Simulation summary

- O-vacancy defect near the interface of an amorphous HfO2 film on amorphous In3GaZn2O8, distance to interface 1 = 1.1 Å, in a-HfO2, nearest neighbors 2 × Hf, 1 × Zn: r2SCAN (remark: one site in one model; shallow levels aren't counted; a lower structure may be missing) stable charge across the gap of amorphous In3GaZn2O8 2 e
- near-interface Sn_In in an a-Al2O3/a-In3GaZn2O8 stack, 2.4 Å into the a-In3GaZn2O8 from interface 1: HISS (remark: one site in one model; shallow levels aren't counted) stable charge across the gap of amorphous In3GaZn2O8 1 e